DFT results

We ran r2SCAN on hexagonal YFe₃Si₂ (P6₃/mmc) and found that its interband ε2 (3 eV) is 12 and its interband ε2 (5 eV) is 6.9.
When monoclinic La₂In₂Sn (C2/m) is calculated with r2SCAN, the interband ε2 (0.5 eV) is 45, the interband ε2 (0.75 eV) is 40, the interband ε2 (1 eV) is 33, the interband ε2 (1.25 eV) is 31, the interband ε2 (1.5 eV) is 23 and the interband ε2 (2 eV) is 18.